Compound  System  Theory  Remark  Share of sites whose stable charge is +2 [%]  Share of sites whose stable charge is 0 [%]
an O vacancy in amorphous In-Ga oxide (In:Ga = 2:1)  29 sampled sites that can trap electrons, Fermi level at the conduction band minimum  HISS  a learned potential made the glass; not checked against measurements  59  41